Computed values

Calculations on BiSbTe3 (Pnma) with RPBE yield an electron effective mass of 0.23 m_e.